H1 O2 Rh1 (#58), spin-restricted; DFT (r2SCAN); theoretical band gap E_g: 1.38 eV
RbTaF5 (C2/c); r2SCAN+rVV10; magnetic moment per atom: 0.00 μ_B/atom
Ag1 Bi2 Li3 Mn1 (#24); r2SCAN+rVV10; maximum local magnetic moment: 4.22 μ_B; saturation magnetic polarisation J_s: 0.00 T; energetic preference for ferromagnetism over the lowest-lying alternative ordering: -94 meV per magnetic atom
H4 I1 N1 Si1 (#12); r2SCAN+D4; volumetric mass density: 2.74 g cm⁻³; decomposition energy ΔE_d (compound minus competing phases): 72 meV atom⁻¹
Na3 Pb5 (#122), spin-restricted; DFT (r2SCAN); volume: 28.9 A^3/atom
Mg2AlCSb (P4/mmm); DFT (r2SCAN); magnetic moment per atom: 0.00 μ_B/atom
Co3 Ge2 Li1 O8 (#166); r2SCAN+U; theoretical band gap E_g: 0.00 eV
Cu1 K1 Mn2 Sb2 (#109); DFT (r2SCAN); volume: 24.6 A^3/atom